Within r²SCAN+rVV10, a C atom (in C2H4O2; bonded to 2 O and C, and to Si of the surface) of reacted acetic acid (inserted into a surface Si-Si bond) on Si(100)-(2×1), with one NH2 and one H on each dimer, and every NH2 on the same side of the row (coverage 0.85 per nm²) (remark: other products may be lower) is found to have a smallest bond length d(C–O) of 1.41 Å, a longest C–O bond of 1.42 Å, a length of the C–C bond of 1.52 Å, a d(C–Si_surf) of 1.95 Å and a perpendicular height above the outermost heavy atom of the adsorbate-free substrate of -0.2 Å.